Calculated properties

| formula | symmetry | case | functional | result |
|---|---|---|---|---|
| ZrTiPt2Si4 | Pm, No. 6 | under biaxial strain of +0.75% in the (010) plane | PET-MAD-S 1.6 (machine-learned potential) | volume per atom 15 A^3/atom |
| SiC4 | R3m, No. 160 | biaxially strained by +2% in the (0001) plane, cell otherwise fixed | DFT-PBE | theoretical energy gap 1.1 eV |